compound	system	functional	remark	result
α-cristobalite SiO2(101) surface with 4.9 single silanol groups/nm²	reaction O-Ta(NtBu)(NEtMe)2* + H2O → O-Ta(NtBu)(NEtMe)(OH)* + HNEtMe (co-reactant's ligand exchange; following O-H* + Ta(NtBu)(NEtMe)3 → O-Ta(NtBu)(NEtMe)2* + HNEtMe; the grafted Ta is bonded to one O of the surface), 1.63 nm² cell	r²SCAN+rVV10	the reference surface relaxed to a lower form	new Ta-O bond length in the product 1.95 angstrom; new H-O bond length in the product 0.98 angstrom
α-Al2O3(0001) bearing 15.3 bridging OH per nm² (hydroxylated)	reaction O-Ta(NMe2)4* + H2O → O-Ta(NMe2)3(OH)* + HNMe2 (co-reactant's ligand exchange; following O-H* + Ta(NMe2)5 → O-Ta(NMe2)4* + HNMe2; the grafted Ta is bonded to one O of the surface), 1.37 nm² cell	r²SCAN+rVV10	-	new Ta-O bond length in the product 1.93 angstrom
hydroxylated ZrO2 (monoclinic) (-111), 4.5 bridging OH/nm^2	reaction O-H* + TaCl5 → O-TaCl4* + HCl (first ligand exchange), 1.33 nm² cell	r²SCAN+rVV10	-	length of the newly formed Ta-O bond in the product 1.80 angstrom